First-principles data

hydroxylated α-cristobalite SiO2(101) (single silanols, 4.9 OH/nm²), O atom (in H5O3Si2; bonded to 2 O) of the adsorbed product of the step O-SiH2(SiH3)* + O3 → O-SiH(SiH3)(OOOH)* (earlier: Si3H8 binds at O-H and loses SiH3 as SiH4), adsorption density 0.61 nm⁻² / r2SCAN ΔSCF on r2SCAN+rVV10 geometries (remark: its lab check passed, but had no case like this; the product may have lower forms; less sure, as electrons probably drifted into a level that the hole pulls down) / EB(O 1s) (adsorbate-free surface E_vac = 0, calibrated to one experimental line) 540.44 eV / O 1s core-level shift with respect to the substrate line 2.47 eV / O 1s final-state shift vs. the substrate line -0.63 eV
hydroxylated monoclinic HfO2(-111) slab carrying 2.3 terminal OH groups, 2.3 bridging OH groups and 2.3 H2O molecules per square nanometer of surface, surface O atom (bonded to H and Hf, and to In of the adsorbate; level with the adsorbate-free surface's top heavy atom) beside the adsorbed product of the step O-H* + InMe3 → O-InMe2* + CH4, adsorption density 0.76 nm⁻² / PBEsol ΔSCF on r2SCAN+rVV10 geometries (remark: its lab check passed, but had no case like this; the product may have lower forms) / EB(O 1s) (adsorbate-free surface E_vac = 0, calibrated to one experimental line) 536.15 eV / O 1s core-level shift with respect to the substrate line 1.27 eV